First-principles data

DFT-PBEsol run on hexagonal KSrCO3F in P-6m2, under biaxial strain of +2% in the (0001) plane finished: energy relative to the unstrained structure = 4.620 meV atom⁻¹, average in-plane normal stress (+ tensile, − compressive) = 2.241 GPa
MACE-MPA-0 (machine-learned potential) run on YAlSi2O7 in C2 finished: volume per atom = 11 Å3/atom
GW (G0W0 from PBEsol) run on cubic BTO finished: computed band gap = 3.2 eV [experimental value: band gap = 3.41 eV (thermal gap from high-temperature equilibrium conductivity (above 600 C), conductivity minimum vs PO2)]
DFT-PBEsol run on tetragonal SrPbSn2O6 in I-42m finished: theoretical density = 7.804 g/cc, nearest-neighbor distance averaged over all atoms = 2.168 Å, a-axis lattice constant = 5.681 Å, cell length c = 8.283 Å, mean distance between the tin site and the 6 closest atoms = 2.062 Å
DFT-PBE run on orthorhombic TiTa2NbRu4 in Cmmm finished: electronic DOS in a window of about ±0.2 eV centered on the Fermi energy = 0.921 states/eV per atom
HSEsol run on rhombohedral perovskite rubidium germanium iodide finished: computed minimum direct band gap = 0.533 eV
DFT-PBEsol run on cubic iron germanium sulfide in Fd-3m, ε_biax = +1.6% in the (001) plane, all other strains zero finished: computed band gap = 0.0 eV [experimental value: unstrained Fe2GeS4 (Pnma): band gap = 1.36 eV (direct)]
DFT-PBEsol run on hexagonal Sc2MgSnO6 in P-6m2 finished: harmonic mean of the directional hole effective masses = 1.193 mₑ
DFT-PBEsol run on orthorhombic ZrTiSi4 in F222, under biaxial strain of -0.8% in the (010) plane finished: electronic DOS in a window of about ±0.2 eV centered on the Fermi energy = 0.347 states/eV per atom, energy relative to the unstrained structure = 2.860 meV atom⁻¹, average in-plane normal stress (+ tensile, − compressive) = -3.499 GPa
DFT-PBEsol run on GeSb2Se4 in I-4m2 finished: theoretical density = 5.903 g/cc, nearest-neighbor distance averaged over all atoms = 2.791 Å, a-axis lattice constant = 5.649 Å, cell length c = 11.14 Å, average first-shell bond length around the Se site = 2.817 Å
DFT-PBE run on rhombohedral IGZO in R3m, under biaxial strain of +1.2% in the (0001) plane finished: volume per atom = 12 Å3/atom
MACE-MPA-0 (machine-learned potential) run on Ag3NbS4 in P-43m finished: E_f = -0.5 eV/atom